Within r²SCAN+rVV10, the (1 0 0) orthorhombic CuZn<sub>2</sub>Al surface in Pmmn (4.3 Å thick film) is found to have a γ<sub>surf</sub> of 0.92 J m⁻².

Within r²SCAN+D3(BJ)-ATM+SOC, the (001) surface of Ca4IrCu in C2/c (5.3 Å film) (remark: doubtful: it includes the strain energy of another functional's geometry) is found to have a γ<sub>surf</sub> of 0.55 J m⁻².

the (1 0 0) tetragonal ordered Mg<sub>0.5</sub>Cd<sub>0.5</sub>S surface in P-4m2 (18.3 Å thick film) was studied in PBEsol, where its γ<sub>surf</sub> equals 0.53 J m⁻².

the (10-11) rhombohedral LiSnAs surface in R-3m (10.8 Å thick film) was studied in HSE06 (remark: doubtful: it includes the strain energy of another functional's geometry), where its γ<sub>surf</sub> equals 0.30 J m⁻².

the (10-10) hexagonal La<sub>3</sub>CSb surface in P6<sub>3</sub>/mmc (18.1 Å thick film) was studied in PET-MAD-S 1.6 (machine-learned potential), where its γ<sub>surf</sub> equals 0.50 J m⁻².

The (110) surface of La4YGa5 in P4/mmm (7.8 Å film) was studied in r²SCAN+SOC, where its γ<sub>surf</sub> equals 1.00 J m⁻².

The (11-20) surface of Pb3SnS3Se in R3m (8.4 Å film) was studied in HISS+SOC (remark: doubtful: it includes the strain energy of another functional's geometry), where its γ<sub>surf</sub> equals 0.10 J m⁻².

Within r²SCAN+D3(BJ), the (0 1 0) monoclinic SrYAuSe<sub>3</sub> surface in P2<sub>1</sub>/m (6.1 Å thick film) is found to have a γ<sub>surf</sub> of 0.98 J m⁻².

Within EAM (force field), the (1 0 0) tetragonal MoCo<sub>3</sub>Ni<sub>4</sub> surface in I4/mmm (8.7 Å thick film) is found to have a γ<sub>surf</sub> of 1.94 J m⁻².

Within r²SCAN+SOC, the (11-20) surface of LaTaSi3 in P63/mmc (9.3 Å film) (remark: doubtful: it includes the strain energy of another functional's geometry) is found to have a γ<sub>surf</sub> of 1.72 J m⁻².

the (0 1 0) monoclinic BaAgF<sub>6</sub> surface in C2/m (3.8 Å thick film) was studied in HSE06 (remark: doubtful: it includes the strain energy of another functional's geometry), where its γ<sub>surf</sub> equals 0.17 J m⁻².

Within rev-vdW-DF2, the (1 0 0) orthorhombic Y<sub>3</sub>AsS<sub>2</sub> surface in Immm (7.9 Å thick film) (remark: doubtful: it includes the strain energy of another functional's geometry) is found to have a γ<sub>surf</sub> of 1.36 J m⁻².